{"formula": "NbAl5", "sg": "R-3c", "xc": "PBEsol", "mass per unit volume [g/cm³]": 3.925, "mean nearest-neighbour (NN) spacing [angstrom]": 2.737, "lattice parameter along the a axis [angstrom]": 5.019, "c-axis lattice parameter [angstrom]": 26.51, "average distance from the Nb site to its 12 nearest neighbors [angstrom]": 2.827}
{"formula": "Mg2CuO3", "sg": "Immm", "xc": "PBE", "mass per unit volume [g/cm³]": 4.601, "mean nearest-neighbour (NN) spacing [angstrom]": 2.117, "lattice parameter along the a axis [angstrom]": 3.018, "b-axis lattice constant [angstrom]": 4.243, "c-axis lattice parameter [angstrom]": 9.028, "average distance from the Cu site to its 6 nearest neighbors [angstrom]": 2.146}
{"formula": "CrNbTe4", "sg": "P2/m, no. 10", "case": "keeping the CrVTe4 lattice", "xc": "LDA", "mean density of states in a window of roughly ±0.2 eV centred on EF [states/eV per atom]": 0.549, "spin polarization near the Fermi level [%]": 0.70, "maximum local spin moment [μ_B]": 2.438}
{"formula": "Zr4GeP7", "sg": "Pm, no. 6", "xc": "PET-MAD-S 1.6 (machine-learned potential)", "ΔEf [eV per atom]": -1.03}
{"formula": "In4As3Sb", "sg": "Amm2, no. 38", "xc": "PBEsol", "bulk modulus [GPa]": 51}
{"formula": "Co3CdN", "sg": "Pm-3m, no. 221", "xc": "PBEsol", "magnetization M [μB/atom]": 0.61}
{"formula": "SrPb3", "sg": "Pm-3m, no. 221", "case": "biaxial ε∥ = -1%, (001) plane", "xc": "r²SCAN", "⟨σ∥⟩ (tension positive) [GPa]": -0.514}
{"formula": "Mo6GaAl", "sg": "Pm-3", "xc": "PBE", "remark": "doubtful: it includes the strain energy of another functional's geometry", "ΔEf [eV per atom]": -0.17}
{"formula": "Sn2Si4C3Ge3", "sg": "P3m1, no. 156", "xc": "rev-vdW-DF2", "cell volume per atom [Å^3/atom]": 17.4}
{"formula": "WMoS2Se2", "sg": "P-6m2, no. 187", "xc": "PBE+D3(BJ)", "ΔEf [eV per atom]": -0.77}
{"formula": "Ge2HfN4", "sg": "R3m, no. 160", "xc": "PET-OMAD-S (machine-learned potential)", "ΔEf [eV per atom]": -0.54}
{"formula": "GaHfAs2F", "sg": "P-6m2, no. 187", "xc": "PBEsol", "mean density of states in a window of roughly ±0.2 eV centred on EF [states/eV per atom]": 0.134}